Computed values

| Formula | Space group | System | Method | Remark | Result |
|---|---|---|---|---|---|
| 6R-TaSe2 | R3m | +1% uniaxial strain along [11-20] | rVV10 | - | electronic DOS in a window of about ±0.2 eV centered on the Fermi energy 0.670 states/eV per atom; strain energy 0.853 meV/atom; uniaxial tensile stress (negative in compression) 1.208 GPa |
| GdBi2O4Cl | P4/mmm | -2% biaxial strain in the (001) plane | GGA-PBEsol | - | strain perpendicular to the (001) plane 1.519 % |
| orthorhombic CoPt2Mo | Cmcm | - | GGA-PBEsol | - | electronic DOS in a window of about ±0.2 eV centered on the Fermi energy 1.051 states/eV per atom; spin polarization ratio near the Fermi energy -30.60 %; largest single-site spin moment (m_max) 0.712 Bohr magnetons |
| TiRhCoTl | F-43m | - | EV93 | - | electronic DOS in a window of about ±0.2 eV centered on the Fermi energy 0.430 states/eV per atom; Fermi velocity averaged over the Fermi surface 3.710 10⁵ m/s; spin polarization ratio near the Fermi energy 75.45 %; largest single-site spin moment (m_max) 1.168 Bohr magnetons |
| monoclinic Ga3Cr7 | C2/m | under uniaxial strain of +4.5% in the [010] direction | r²SCAN | doubtful | net magnetization 0.29 μB per atom |
| rhombohedral Al2MnGeO6 | R3 | - | r²SCAN | - | G_VRH 112.4 GPa; aggregate Young's modulus Y (VRH) 288.5 GPa; elastic stiffness coefficient c11 414.4 GPa; elastic stiffness coefficient c12 173.3 GPa; elastic stiffness coefficient c13 115.0 GPa; elastic stiffness coefficient c33 373.4 GPa |
| orthorhombic methyl cyanide | Cmc2_1 | 3 GPa | r²SCAN+D4 | - | hole effective mass (harmonic mean over directions) 1.473 m_e |
| orthorhombic In2BaB2O7 | Cmcm | - | SevenNet-l3i5 (machine-learned potential) | - | frequency of the lowest Γ-point optical mode (negative values denote imaginary frequencies) 26.80 1/cm |